Simulation summary

According to PBEsol, ordered Na0.5Li0.5Cl0.5I0.5 (space group No. 9) has an average electronic part of the relative permittivity of 2.775 and an isotropically averaged refractive index n(λ → ∞) of 1.666.
According to r²SCAN+D3(BJ), Sr2AlO3H (space group I4mm) has an average electronic part of the relative permittivity of 3.542, an isotropically averaged refractive index n(λ → ∞) of 1.882 and a signed birefringence (nε − nω) of 0.021.
At the PBEsol level, LuZnPO (space group No. 166) (uniaxial strain ∥ [1-100]: -2.4%, transverse dimensions constant) (remark: doubtful) shows an average electronic part of the relative permittivity of 8.874 and an isotropically averaged refractive index n(λ → ∞) of 2.979.
At the r²SCAN+D3(BJ) level, P2S3 (space group No. 62) (remark: doubtful) shows an average electronic part of the relative permittivity of 10.31 and an isotropically averaged refractive index n(λ → ∞) of 3.210.
According to r²SCAN+D3(BJ)-ATM, Li7TaO6 (space group No. 146) (-2.4% uniaxial deformation along [0001]) has an average electronic part of the relative permittivity of 3.239, an isotropically averaged refractive index n(λ → ∞) of 1.800 and a signed birefringence (nε − nω) of 0.020.
According to r²SCAN, InHOS (space group P21/m) has an average electronic part of the relative permittivity of 4.382 and an isotropically averaged refractive index n(λ → ∞) of 2.093.
According to PBEsol, Lu4N2Te2Se (space group No. 12) (remark: doubtful) has an average electronic part of the relative permittivity of 8.982 and an isotropically averaged refractive index n(λ → ∞) of 2.997.
At the r²SCAN level, ordered AlSi0.25Ge0.75P (space group No. 8) (biaxially strained by +2% in the (001) plane) (remark: doubtful) shows an average electronic part of the relative permittivity of 9.750 and an isotropically averaged refractive index n(λ → ∞) of 3.123.
At the r²SCAN+D3(BJ)-ATM level, Na3Ag2AuF6 (space group No. 12) (biaxially strained by -0.8% in the (001) plane) shows an average electronic part of the relative permittivity of 3.255 and an isotropically averaged refractive index n(λ → ∞) of 1.804.
According to r²SCAN+D3(BJ)-ATM, SrCaBi2O6 (space group R3) (-1.5% biaxial strain in the (10-10) plane) has an average electronic part of the relative permittivity of 4.585 and an isotropically averaged refractive index n(λ → ∞) of 2.141.
According to PBEsol, NaBaSrO6I (space group F-43m) has an average electronic part of the relative permittivity of 3.592, an isotropically averaged refractive index n(λ → ∞) of 1.895 and a signed birefringence (nε − nω) of 0.000.
According to LDA, zincblende BeS (space group No. 216) has an average electronic part of the relative permittivity of 5.413, an isotropically averaged refractive index n(λ → ∞) of 2.326 and a signed birefringence (nε − nω) of 0.000.
At the AK13 level, ordered KNa0.5Li0.5Te0.75Se0.25 (space group No. 42) shows an average electronic part of the relative permittivity of 3.250 and an isotropically averaged refractive index n(λ → ∞) of 1.803.
At the PBEsol level, Cs2AgAs (space group No. 63) (biaxially strained by +4.5% in the (001) plane) (remark: doubtful) shows an average electronic part of the relative permittivity of 7.337 and an isotropically averaged refractive index n(λ → ∞) of 2.709.
According to PBEsol, AlSiS3 (space group P-31m) has an average electronic part of the relative permittivity of 7.082 and an isotropically averaged refractive index n(λ → ∞) of 2.661.
At the PBEsol level, MgZn5Te2Se4 (space group No. 8) (remark: doubtful) shows an average electronic part of the relative permittivity of 7.499 and an isotropically averaged refractive index n(λ → ∞) of 2.738.
At the N12 level, ScAsSe3 (space group No. 11) (remark: doubtful) shows an average electronic part of the relative permittivity of 15.32 and an isotropically averaged refractive index n(λ → ∞) of 3.914.
According to r²SCAN+D3(BJ), In2P2S2Te5Se (space group P1) (+1% uniaxial strain along [010]) (remark: doubtful) has an average electronic part of the relative permittivity of 8.142 and an isotropically averaged refractive index n(λ → ∞) of 2.853.
According to SG4, CaSn2Se3 (space group No. 71) (+0.75% shear deformation between [001] and [010]) (remark: doubtful) has an average electronic part of the relative permittivity of 18.39 and an isotropically averaged refractive index n(λ → ∞) of 4.288.
At the PBEsol level, Na2TiTeO6 (space group No. 146) shows an average electronic part of the relative permittivity of 3.886, an isotropically averaged refractive index n(λ → ∞) of 1.971 and a signed birefringence (nε − nω) of -0.403.
At the SG4 level, GeSe2O6 (space group No. 14) shows an average electronic part of the relative permittivity of 3.516 and an isotropically averaged refractive index n(λ → ∞) of 1.875.
At the r²SCAN+D4 level, KMgPCl6 (space group No. 149) (biaxially strained by +3.6% in the (10-10) plane) shows an average electronic part of the relative permittivity of 2.970 and an isotropically averaged refractive index n(λ → ∞) of 1.724.
According to r²SCAN, MgB2SeS3 (space group Cm) has an average electronic part of the relative permittivity of 5.270 and an isotropically averaged refractive index n(λ → ∞) of 2.296.
At the HLE16 level, ordered Cs0.25K0.25Rb0.5LiTe (space group No. 107) shows an average electronic part of the relative permittivity of 3.552, an isotropically averaged refractive index n(λ → ∞) of 1.885 and a signed birefringence (nε − nω) of -0.076.